Q: What does r²SCAN give for nickel monoaluminide (Pm-3m, no. 221) (uniaxial tension along [100] superimposed on a constant hydrostatic pressure of 8 GPa, other stress components relaxed, stress and strain relative to the hydrostatic state) (remark: not checked against measurements; approximate; only a few wavevectors were tested)?
A: The ideal strength (true stress, limited by elastic instability) is 34.4 GPa and the engineering strain at which the crystal first becomes unstable in tension is 37.5 %.

Task: estimate the CCSD(T)//ωB97X-D3(BJ) result for the gas-phase DI channel e⁻ + SiFClBr → 2e⁻ + SiClBr⁺ + F (remark: not checked against measurements).
Answer: thermodynamic threshold energy at 0 K 14.06 eV

Task: estimate the B2GP-PLYP-D3(BJ)//ωB97X-D3(BJ) result for ZrOBr → ZrBr + O (gas phase) (remark: not checked against measurements; a ground state's spin is unsure).
Answer: D_0 8.06 eV

Q: What does r2SCAN+rVV10 give for Hf0.5Zr0.5O2 in the tetragonal P42/nmc structure with Ba replacing 3.12% of the cations, charge-balanced by vacancies on 1.56% of the O sites (epitaxially strained to the (111) plane of the polar phase at +2% biaxial strain, in its own lowest-energy orientation, single Zr16Hf15BaO63 SQS) (remark: the tetragonal cell is distorted, and is tetragonal only on average)?
A: The Bader charge of Ba (average) is 1.55 e, the Bader charge of Hf (average) is 2.73 e, the Bader charge of Zr (average) is 2.69 e and the Bader charge of O (average) is -1.36 e.

Q: What does ωB97M-V give for the gas-phase reaction MoHI3 → MoI2 + HI (remark: not checked against measurements; unsure, as CCSD(T) disagrees; spin-contaminated; the products need a change of spin)?
A: The one-step activation enthalpy at 298 K is 217.6 kJ/mol, the activation Gibbs energy ΔG‡ at 298 K and 1 bar for a single step is 210 kJ/mol, the activation Gibbs energy ΔG‡ at 500 K and 1 bar for a single step is 206 kJ/mol, the activation Gibbs energy ΔG‡ at 700 K and 1 bar for a single step is 203 kJ/mol and the one-step entropy change on activation at 298 K and 1 bar is 24 J/(mol K).

Task: estimate the optB88-vdW//rev-vdW-DF2 result for the reaction CH3C(O)CHC(CH2)O* → CH2C(O)CHC(CH2)O* + H* on Pt(111) (remark: the same calculation in rev-vdW-DF2 missed its lab check).
Answer: Ea from the adsorbed reactant 0.94 eV

Q: What does r2SCAN-D4//ωB97X-D3(BJ) give for the gas-phase protolysis Ru(C2H5)Cp(CO)2 + CH3CH(CH3)OH → Ru(CH3CH(CH3)O)Cp(CO)2 + C2H6 (remark: the same calculation in ωB97M-V missed its lab check on activation energies)?
A: The activation enthalpy at 298 K relative to the separated reactants on the singlet surface is 178.1 kJ/mol.

Task: estimate the RPBE result for the Σ43 (761)[-111] symmetric tilt grain boundary in fcc Rh (remark: the same calculation in r2SCAN missed its lab check; a lower structure may exist; may depend on the cell's size).
Answer: σGB (grain boundary energy) 1.200 J/m^2